First-principles data

When Nb2AlC MAX phase [P6_3/mmc, hexagonal] is calculated with r2SCAN, the density of states within about 0.4 eV of the Fermi energy is 0.339 states/eV per atom. We ran rev-vdW-DF2 on a Sc atom occupying a Pt lattice site (ScPt) (4-fold site) in diplatinum silicide [P31m, trigonal] (site fraction 1/18) and found that its density of states within about 0.4 eV of the Fermi energy is 0.251 states/eV per atom. When TaNbCo5Ni [P4/mmm, tetragonal] is calculated with PBEsol, the density of states within about 0.4 eV of the Fermi energy is 0.954 states/eV per atom. We ran SCAN+rVV10 on TaV3Ir2Co4 [Amm2, orthorhombic] and found that its density of states within about 0.4 eV of the Fermi energy is 0.850 states/eV per atom. We ran PBEsol on ZrFe4Si2 [P4_2/mnm, tetragonal] and found that its density of states within about 0.4 eV of the Fermi energy is 0.939 states/eV per atom, its spin polarization near EF is -3.30 % and its maximum site-projected spin moment is 0.820 μ_B. We ran LDA on a Cd atom occupying an Ag lattice site (CdAg) in Mg13Ag2 [P-1, triclinic] (site fraction 1/6) and found that its density of states within about 0.4 eV of the Fermi energy is 0.362 states/eV per atom. We ran r2SCAN+D3(BJ) on Hf4TaNbSe6Te6 [P1] and found that its density of states within about 0.4 eV of the Fermi energy is 0.389 states/eV per atom and its enthalpy of mixing ΔH_mix from the Cm end members Hf2TaSe3Te3 and Hf2NbSe3Te3 is -0.977 meV atom⁻¹. When a neutral Co-on-Sc antisite defect (CoSc) in Sc3Co2In4 [P-6, hexagonal] (27-atom simulation cell) is calculated with LDA, the density of states within about 0.4 eV of the Fermi energy is 0.749 states/eV per atom, the spin polarization near EF is -15.92 %, the total magnetic moment per cell is 3.561 μ_B and the maximum site-projected spin moment is 1.579 μ_B.